Within SOGGA, the (100) face of zircon-type YbVO4 (10.5 Å thick) (remark: 4f moments left out) is found to have a magnetic moment of 0.0 μ_B/atom.